Calculated properties

HSE06 on r2SCAN+rVV10 geometries gives w-Zn0.67Mg0.33O:Sr with Sr at 16.7% of cation sites (σ = 0, Zn24Mg16Sr8O48 SQS (one configuration), homogeneous P reversal, wurtzite → h-BN-like → inverted wurtzite) (remark: not checked against measurements) a switching barrier of 79.6 meV per formula unit. r2SCAN+rVV10 predicts that oxygen-deficient, yttrium-doped HfO2 in the polar Pca21 structure (compensating vacancies on 1.56% of O sites, dopants on 6.25% of cation sites and filling adjacent cation layers one by one along the c axis) (stress-free Hf30Y2O63 supercell, uniform polarization switching through the Pbcm phase, oxygen passing through the cation planes) (remark: not checked against measurements) has a switching barrier of 154.4 meV per formula unit, an energy of the reversed state relative to the start, with the dopants left in place of -0.1 meV per formula unit and a spontaneous polarization (half the charge switched along c) of 66.2 μC/cm². PBEsol gives magnesium- and titanium-codoped wurtzite GaN, with 16.7% and 16.7% of cation sites occupied, respectively ((0001) film, 0% biaxial strain, Ga32Mg8Ti8N48 SQS cell, homogeneous polarization switching via the h-BN-like structure) (remark: not checked against measurements) a switching barrier of 351.8 meV per formula unit, an energy of the reversed state relative to the start, with the dopants left in place of 0.8 meV per formula unit and a spontaneous polarization (half the charge switched along c) of 127.0 μC/cm². PBEsol predicts that magnesium- and zirconium-codoped wurtzite AlN, with 16.7% and 16.7% of cation sites occupied, respectively ((0001) film, -1% biaxial strain, Al32Mg8Zr8N48 SQS cell, homogeneous polarization switching via the h-BN-like structure) (remark: not checked against measurements) has a switching barrier of 284.6 meV per formula unit, an energy of the reversed state relative to the start, with the dopants left in place of -5.8 meV per formula unit and a spontaneous polarization (half the charge switched along c) of 119.8 μC/cm². PBEsol gives polar orthorhombic HfO2 (space group 29) with cation-site Er at 6.25% and compensating O vacancies on 1.56% of the O sublattice ((001)-oriented film at -2% biaxial strain, single Hf30Er2O63 special quasirandom structure, lowest unconstrained polarization-switching path found for 32 formula units) (remark: not checked against measurements; the path passes a structure below both polar states) a switching barrier of 27.8 meV per formula unit. PBEsol predicts that calcium- and titanium-codoped wurtzite AlN, with 16.7% and 16.7% of cation sites occupied, respectively ((0001)-oriented film at -2% biaxial strain, single Al32Ca8Ti8N48 special quasirandom structure, lowest unconstrained polarization-switching path found for 48 formula units) (remark: not checked against measurements) has a switching barrier of 61.5 meV per formula unit. PBEsol gives zinc- and titanium-codoped wurtzite AlN, with 16.7% and 16.7% of cation sites occupied, respectively ((0001)-oriented film at -3% biaxial strain, single Al32Zn8Ti8N48 special quasirandom structure, lowest unconstrained polarization-switching path found for 48 formula units) (remark: not checked against measurements) a switching barrier of 86.2 meV per formula unit. HSE06 on r2SCAN+rVV10 geometries predicts that polar orthorhombic (Pca21) ZrO2 with La on 6.25% of the cation sites and W on 3.12% of the cation sites (stress-free, one quasi-random Zr29La2WO64 cell, lowest unconstrained path found for polarization reversal in 32 formula units) (remark: not checked against measurements) has a switching barrier of 8.7 meV per formula unit. r2SCAN gives wurtzite AlN with Mg on 8.33% of the cation sites and Sn on 8.33% of the cation sites (stress-free, one quasi-random Al40Mg4Sn4N48 cell, lowest unconstrained path found for polarization reversal in 48 formula units) (remark: not checked against measurements) a switching barrier of 83.2 meV per formula unit. r2SCAN+rVV10 gives w-GaN:In with In at 16.7% of cation sites ((0001)-oriented film at -3% biaxial strain, single Ga40In8N48 special quasirandom structure, lowest unconstrained polarization-switching path found for 48 formula units) (remark: not checked against measurements) a switching barrier of 135.7 meV per formula unit. r2SCAN gives w-ZnO:Co with Co at 4.17% of cation sites (σ = 0, Zn46Co2O48 SQS (one configuration), homogeneous P reversal, wurtzite → h-BN-like → inverted wurtzite) (remark: not checked against measurements; a structure has almost no gap, so the k-mesh may be too coarse) a switching barrier of 119.3 meV per formula unit and an energy of the reversed state relative to the start, with the dopants left in place of 0.0 meV per formula unit. r2SCAN+rVV10 predicts that wurtzite-type Zn0.67Mg0.33O containing Ge at 4.17% of cation sites and charge-balancing cation vacancies at 4.17% of cation sites (σ = 0, Zn28Mg16Ge2O48 SQS (one configuration), homogeneous P reversal, wurtzite → h-BN-like → inverted wurtzite) (remark: not checked against measurements) has a switching barrier of 23.5 meV per formula unit, an energy of the reversed state relative to the start, with the dopants left in place of -2.5 meV per formula unit and a spontaneous polarization (half the charge switched along c) of 79.1 μC/cm². LDA gives HfO2:Ti (Pca2₁, Ti on 12.5% of cation sites) ((111) film with εxx = εyy = 0% in the film plane, one Hf28Ti4O64 SQS supercell, homogeneous reversal via space group Pbcm, O atoms traversing the cation planes) (remark: not checked against measurements) a switching barrier of 134.3 meV per formula unit, an energy of the reversed state relative to the start, with the dopants left in place of 0.0 meV per formula unit and a spontaneous polarization (half the charge switched along c) of 67.6 μC/cm². PBEsol gives calcium- and tin-codoped wurtzite GaN, with 12.5% and 12.5% of cation sites occupied, respectively (σ = 0, Ga36Ca6Sn6N48 SQS (one configuration), homogeneous P reversal, wurtzite → h-BN-like → inverted wurtzite) (remark: not checked against measurements) a switching barrier of 325.9 meV per formula unit, an energy of the reversed state relative to the start, with the dopants left in place of -2.4 meV per formula unit and a spontaneous polarization (half the charge switched along c) of 122.2 μC/cm². HSE06 on r2SCAN+rVV10 geometries gives wurtzite AlN with Mg on 8.33% of the cation sites and Zr on 8.33% of the cation sites ((0001) film at +1% biaxial strain, one quasi-random Al40Mg4Zr4N48 cell, uniform polarization reversal through the layered hexagonal structure) (remark: not checked against measurements) a switching barrier of 252.3 meV per formula unit. r2SCAN+rVV10 predicts that Hf0.5Zr0.5O2:Ti (Pca2₁, Ti on 12.5% of cation sites) (0% biaxially strained (111) film, disorder represented by a single Hf14Zr14Ti4O64 SQS, concerted polarization flip along the tetragonal pathway) (remark: not checked against measurements; the tetragonal structure is distorted) has a switching barrier of 51.4 meV per formula unit, an energy of the reversed state relative to the start, with the dopants left in place of 3.5 meV per formula unit, a spontaneous polarization (half the charge switched along c) of 53.4 μC/cm² and a spontaneous polarization (normal to the film) of 31.2 μC/cm². LDA gives zinc- and titanium-codoped wurtzite AlN, with 8.33% and 8.33% of cation sites occupied, respectively ((0001) film, 0% biaxial strain, Al40Zn4Ti4N48 SQS cell, homogeneous polarization switching via the h-BN-like structure) (remark: not checked against measurements) a switching barrier of 323.9 meV per formula unit, an energy of the reversed state relative to the start, with the dopants left in place of 3.1 meV per formula unit and a spontaneous polarization (half the charge switched along c) of 131.5 μC/cm². r2SCAN+rVV10 gives the polar Pca2₁ phase of HfO2 with 6.25 cat.% La and 6.25 cat.% Ta ((001)-oriented film at +2% biaxial strain, single Hf28La2Ta2O64 special quasirandom structure, lowest unconstrained polarization-switching path found for 32 formula units) (remark: not checked against measurements; the path passes a structure below both polar states) a switching barrier of 9.5 meV per formula unit. r2SCAN gives polar orthorhombic Hf0.5Zr0.5O2 (space group 29) with cation-site Be at 3.12% and compensating O vacancies on 1.56% of the O sublattice (0% biaxially strained (111) film, disorder represented by a single Zr16Hf15BeO63 SQS, concerted polarization flip along the tetragonal pathway) (remark: not checked against measurements; the tetragonal structure is distorted) a switching barrier of 43.1 meV per formula unit, an energy of the reversed state relative to the start, with the dopants left in place of 18.7 meV per formula unit and a spontaneous polarization (half the charge switched along c) of 44.9 μC/cm². LDA gives polar orthorhombic Hf0.5Zr0.5O2 (space group 29) with cation-site Mg at 6.25% and compensating O vacancies on 3.12% of the O sublattice (+2% biaxially strained (001) film, disorder represented by a single Hf15Zr15Mg2O62 SQS, concerted polarization flip along the tetragonal pathway) (remark: not checked against measurements; the tetragonal structure is distorted) a switching barrier of 31.4 meV per formula unit, an energy of the reversed state relative to the start, with the dopants left in place of 3.1 meV per formula unit and a spontaneous polarization (half the charge switched along c) of 43.7 μC/cm². LDA gives the polar Pca2₁ phase of HfO2 with 6.25 cat.% Sr and 6.25 cat.% Mo (zero stress, single Hf28Sr2Mo2O64 SQS, homogeneous polarization switching via Pbcm, O ions crossing the cation planes) (remark: not checked against measurements) a switching barrier of 135.5 meV per formula unit, an energy of the reversed state relative to the start, with the dopants left in place of 2.7 meV per formula unit and a spontaneous polarization (half the charge switched along c) of 67.7 μC/cm². r2SCAN gives polar orthorhombic HfO2 (space group 29) with cation-site Sc at 6.25% and compensating O vacancies on 1.56% of the O sublattice (0% biaxially strained (001) film, disorder represented by a single Hf30Sc2O63 SQS, concerted polarization flip along the tetragonal pathway) (remark: not checked against measurements) a switching barrier of 70.8 meV per formula unit, an energy of the reversed state relative to the start, with the dopants left in place of 6.0 meV per formula unit and a spontaneous polarization (half the charge switched along c) of 48.7 μC/cm². HSE06 on r2SCAN+rVV10 geometries predicts that polar orthorhombic Hf0.5Zr0.5O2 (space group 29) with cation-site Sr at 3.12% and compensating O vacancies on 1.56% of the O sublattice ((001)-oriented film at -2% biaxial strain, single Zr16Hf15SrO63 special quasirandom structure, lowest unconstrained polarization-switching path found for 32 formula units) (remark: not checked against measurements) has a switching barrier of 31.3 meV per formula unit. LDA predicts that O-deficient orthorhombic Pca2_1 HfO2 with uncompensated vacancies on 3.12% of the O sites ((001) film at +2% biaxial strain, Hf32O62 cell, lowest unconstrained path found for polarization reversal in 32 formula units) (remark: not checked against measurements; the path passes a structure below both polar states; the saddle is unconfirmed; its saddle is one of uniform reversal; a path that begins at a vacancy wasn't tried) has a switching barrier of 39.4 meV per formula unit. PBEsol gives beryllium- and hafnium-codoped wurtzite AlN, with 8.33% and 8.33% of cation sites occupied, respectively (σ = 0, Al40Be4Hf4N48 SQS (one configuration), homogeneous P reversal, wurtzite → h-BN-like → inverted wurtzite) (remark: not checked against measurements) a switching barrier of 143.2 meV per formula unit, an energy of the reversed state relative to the start, with the dopants left in place of -5.3 meV per formula unit and a spontaneous polarization (half the charge switched along c) of 125.7 μC/cm². HSE06 on r2SCAN+rVV10 geometries predicts that wurtzite Al0.67Sc0.33N with Hf on 2.08% of the cation sites and C on 2.08% of the anion sites (stress-free, one quasi-random Al31Sc16HfCN47 cell, lowest unconstrained path found for polarization reversal in 48 formula units) (remark: not checked against measurements) has a switching barrier of 62.6 meV per formula unit. PBEsol gives polar orthorhombic (Pca21) ZrO2 with Al on 6.25% of the cation sites and Cl on 3.12% of the anion sites (stress-free, one quasi-random Zr30Al2O62Cl2 cell, lowest unconstrained path found for polarization reversal in 32 formula units) (remark: not checked against measurements) a switching barrier of 50.6 meV per formula unit. HSE06 on r2SCAN+rVV10 geometries predicts that polar orthorhombic (Pca21) ZrO2 ((011) film at +1% biaxial strain, uniform polarization reversal through the tetragonal structure) (remark: not checked against measurements) has a switching barrier of 43.6 meV per formula unit. LDA gives calcium- and zirconium-codoped wurtzite AlN, with 8.33% and 8.33% of cation sites occupied, respectively ((0001)-oriented film at +2% biaxial strain, single Al40Ca4Zr4N48 special quasirandom structure, lowest unconstrained polarization-switching path found for 48 formula units) (remark: not checked against measurements) a switching barrier of 60.9 meV per formula unit. LDA predicts that calcium- and tin-codoped wurtzite GaN, with 8.33% and 8.33% of cation sites occupied, respectively (0 GPa, one Ga40Ca4Sn4N48 quasirandom supercell, lowest of the unconstrained ferroelectric switching paths found, 48 formula units) (remark: not checked against measurements) has a switching barrier of 97.8 meV per formula unit. r2SCAN+rVV10 gives strontium- and silicon-codoped wurtzite AlN, with 12.5% and 12.5% of cation sites occupied, respectively (σ = 0, Al36Sr6Si6N48 SQS (one configuration), homogeneous P reversal, wurtzite → h-BN-like → inverted wurtzite) (remark: not checked against measurements) a switching barrier of 349.0 meV per formula unit, an energy of the reversed state relative to the start, with the dopants left in place of -12.0 meV per formula unit and a spontaneous polarization (half the charge switched along c) of 128.4 μC/cm².